compound & symmetry & system & method & shortest Cl–Zn separation, defect charge +1 [angstrom] & shortest Cl–Mg separation, defect charge -1 [angstrom] \\
\hline
Mg1 Se8 Zn7 & F$\bar{4}$3m & $\mathrm{Cl_{i}}$, ordered alloy & r2SCAN & 2.40 & 2.36 \\